With r2SCAN, we obtain for a Mg dopant on a Si site (Mg_Si) (next to 3 C) in Si3C [R3m] (1 out of 21) a lattice parameter along the a axis of 3.404 Å, a lattice constant c of 17.77 Å, a mean dopant-site bond length (CN = 3) of 2.284 Å and a ΔV_atom/V_atom of 1.271 %.
With PBEsol, we obtain for HfTaC2 (hafnium tantalum carbide) [Cm] a ΔH_f of -0.89 eV per atom.
With PBE+D3(BJ), we obtain for a two-dimensional (2D) nanosheet of bismuth telluride [R-3m] (3 ML) an energy of cleavage of 0.46 J/m².
Calculations on Na2S [Pnma] with PBE yield a ΔH_f of -1.05 eV per atom. When Na2S (Fm-3m) is measured, the formation enthalpy is -364.8 kJ/mol (298 K).
Calculations on SnZrS2Se2 [Pm] with PET-OMat-S+D3(BJ) (machine-learned potential) yield a volume of 23.9 A^3/atom.
Calculations on the (11-20) surface of MoN [P63/mmc] (4.3 Å film) with AM05 (remark: doubtful: it includes the strain energy of another functional's geometry) yield a surface energy γ of 2.70 J/m².
Calculations on a two-dimensional (2D) nanosheet of CdMnCl4 (cadmium manganese chloride) [C2/m] (1 monolayer) with rev-vdW-DF2 yield a net magnetic moment μ of 0.83 Bohr magnetons per atom.
Calculations on sodium yttrium sulfide(11-20) surface [R-3m] (thickness t = 7.9 Å) with PBEsol yield a surface energy γ of 0.87 J/m².
With LDA, we obtain for cadmium tin arsenide [R-3m] a volume of 21.8 A^3/atom.
With PBEsol, we obtain for WTiO4 (tungsten titanium oxide) [Imm2] a lattice parameter along the a axis of 3.998 Å, a cell parameter along the b axis of 6.545 Å, a lattice constant c of 7.361 Å, a density ρ of 5.099 g/cm3, an average nearest-neighbor distance of 1.872 Å and a minimum interatomic distance of 1.831 Å.
With PBE, we obtain for InAlO3 (indium aluminum oxide) [Cc] a calculated smallest valence-to-conduction band gap at the same k-point of 2.450 eV.
Calculations on the (11-20) face of Li2NbBiO6 (lithium niobium bismuth oxide) [R-3] (thickness t = 5.2 Å) with PBEsol yield an average nearest-neighbor distance of 1.938 Å, a distance between the top and bottom atomic planes of the slab of 4.705 Å and a minimum interatomic distance of 1.759 Å.
With LAK, we obtain for a sheet of Bi2Br3I3 (remark: doubtful) a conduction band minimum below the vacuum level of 3.86 eV.
Calculations on a neutral Al antisite on the N site (Al_N) in MAX-phase AlTi2N (relative to the pure elements, supercell of 32 atoms) with SevenNet-0 (machine-learned potential) yield a ΔE_f of 8.07 eV.
With LDA, we obtain for a neutral N vacancy (next to 5 Hf and 1 Ti) in Hf3TiN4 [Pmm2] (32-atom cell, from the pure elements) (remark: doubtful: it includes the strain energy of another functional's geometry) a ΔE_f of 4.67 eV.
With PBEsol, we obtain for MgCdZn4O6 [R3] a volume of 12.4 A^3/atom.
Calculations on a (111) surface slab of intermetallic Mg3Lu (thickness ≈ 10 Å) with LDA yield a lattice parameter along the a axis of 6.384 Å, an average nearest-neighbor distance of 3.100 Å and a thickness t measured between outermost atomic centres of 7.900 Å.
Calculations on a two-dimensional (2D) nanosheet of AlB2N3 with HSE06 yield a calculated electronic band gap of 4.84 eV.
With r2SCAN, we obtain for the (11-20) face of MgCdS2 (magnesium cadmium sulfide) [R3m] (thickness t = 6.1 Å) a conduction band minimum below the vacuum level of 3.43 eV.
Calculations on a neutral vacant Ga site (Va_Ga) (site 3 of 4) in Ga4AlAs5 (gallium aluminum arsenide) [R3m] (relative to the pure elements, supercell of 30 atoms) with MACE-MPA-0 (machine-learned potential) yield a ΔE_f of 2.75 eV.
Calculations on Cs2FI [P4/mbm] with PET-MAD-S 1.6 (machine-learned potential) yield a Hill shear modulus of 6.35 GPa, a VRH Young's modulus of 16.23 GPa, an elastic stiffness constant C11 of 19.51 GPa, an elastic stiffness constant C12 of 7.71 GPa, an elastic stiffness constant C13 of 5.76 GPa and an elastic stiffness constant C33 of 34.69 GPa.
Calculations on Bi substituting for Ti in TiSi2O6 [C222] (1 in 4) with PBEsol yield a calculated maximum gap around the Fermi energy of 2.789 eV and a calculated energy gap between occupied and unoccupied states of 0.476 eV.
Calculations on intermetallic TiTaAl2(110) surface [Pmmm] (thickness t = 4.6 Å) with PBE yield an electron work function of 4.68 eV.
Calculations on a two-dimensional (2D) nanosheet of MoSeTe [R3m] (3 ML) with SevenNet-0+D3(BJ) (machine-learned potential) yield an energy of cleavage of 0.58 J/m².
Calculations on a Zr dopant on a Ta site (Zr_Ta) in TaVC2 (tantalum vanadium carbide) [R-3m] (1 out of 7) with PBE yield a near-Fermi-level density of states (DOS, window half-width ≈ 0.4 eV) of 0.420 states/eV per atom.
Calculations on Sc2CSe(11-20) surface [R-3m] (thickness t = 5.3 Å) with CHGNet 0.3.0 (machine-learned potential) yield a surface energy γ of 1.17 J/m².
Calculations on a Sb dopant on a Ge site (Sb_Ge) (6-fold site) in Sn2Ge3SiN8 [Cm] (1 out of 6) with PBEsol yield a calculated maximum gap around the Fermi energy of 0.709 eV and a calculated energy gap between occupied and unoccupied states of 0.000 eV.
With PBE, we obtain for NaAgO (sodium silver oxide) [F-43m] a ΔH_f of -0.50 eV per atom.
Calculations on a Mn dopant on a vanadium site (Mn_V) in A15 trivanadium silicide (1 out of 24) with MACE-MPA-0 (machine-learned potential) yield a ΔE_sub of -0.02 eV.
Calculations on the (110) surface of AlSb [F-43m] (17.6 Å film) with PBEsol (remark: doubtful: it includes the strain energy of another functional's geometry) yield a surface energy γ of 0.63 J/m².
With SevenNet-l3i5 (machine-learned potential), we obtain for Cd substituting for Ga in TlGaTe2 [I4/mcm] (1 in 8) a ΔE_sub of 0.13 eV.
With optB88-vdW, we obtain for the (001) face of HfNbN2 (hafnium niobium nitride) [Pmmn] (thickness t = 5.3 Å) an electron work function of 3.19 eV.